DFT results

crystal, symmetry, system, theory, result
ordered GaP0.5As0.5, No. 31, ε_biax = -2% in the (001) plane, r2SCAN meta-GGA, longest Ga–neighbour distance in the first coordination sphere 2.433 angstrom; εzz (z normal to the (001) plane) 1.694 %
ordered Ga1.5Al0.5O3, No. 8, under 7.5 GPa, DFT (PBE), longest Ga–neighbour distance in the first coordination sphere 2.061 angstrom; volumetric strain -4.166 %
Ga2B2N3P, No. 25, under 2 GPa, PBE+D3(BJ), longest Ga–neighbour distance in the first coordination sphere 1.974 angstrom; volumetric strain -2.694 %
ordered Ga0.5Al0.5N, No. 8, ε_biax = +2% in the (010) plane, DFT (PBE), longest Ga–neighbour distance in the first coordination sphere 2.002 angstrom; εzz (z normal to the (010) plane) -1.051 %
GaB2N2P, Cm, at 10 GPa, rev-vdW-DF2, longest Ga–neighbour distance in the first coordination sphere 1.826 angstrom; volumetric strain -14.57 %
gallium aluminum phosphide (GaAl2P3), No. 8, uniaxial strain ∥ [001]: +4.5%, DFT (PBE), longest Ga–neighbour distance in the first coordination sphere 2.467 angstrom; average transverse strain -0.725 %
Ga2AlP2Sb, No. 44, ε_biax = -2.25% in the (001) plane, DFT (PBEsol), longest Ga–neighbour distance in the first coordination sphere 2.563 angstrom; εzz (z normal to the (001) plane) 2.079 %
gallium aluminum oxide (GaAlO3), No. 8, under 6 GPa, DFT (PBEsol), longest Ga–neighbour distance in the first coordination sphere 2.056 angstrom; volumetric strain -3.103 %